DFT results

- Zr3MoC2N2 in No. 8: r2SCAN-L average DOS within approximately ±0.2 eV of the Fermi level 0.416 states/eV per atom
- MnFe2Ni2 in No. 166, (0001) facet, 8.0 Å film: HISS (remark: doubtful: the cells may be in different spin or electronic states, so their differences needn't come from the stated change) average DOS within approximately ±0.2 eV of the Fermi level 0.171 states/eV per atom, spin polarization near E_F 47.70 %
- TiNiCuAl, (110)-oriented slab, about 8 Å thick: PBEsol average DOS within approximately ±0.2 eV of the Fermi level 0.708 states/eV per atom
- ordered ScP0.5As0.5 in No. 194, (11-20) facet, 9.4 Å film: r2SCAN average DOS within approximately ±0.2 eV of the Fermi level 0.208 states/eV per atom
- CaMnSb2 in No. 129, (101) facet, 4.0 Å film: PBEsol (remark: not the ground state) average DOS within approximately ±0.2 eV of the Fermi level 0.491 states/eV per atom, maximum site-projected spin moment 3.358 Bohr magnetons
- SrPtSb in No. 187, (11-20) facet, 4.5 Å film: PBEsol (remark: doubtful) average DOS within approximately ±0.2 eV of the Fermi level 0.765 states/eV per atom
- SrRh2Sn2 in No. 129: LDA average DOS within approximately ±0.2 eV of the Fermi level 0.579 states/eV per atom
- In2Sb2Se3Te3 in No. 1, 2D slab, 1 layer: LDA average DOS within approximately ±0.2 eV of the Fermi level 0.364 states/eV per atom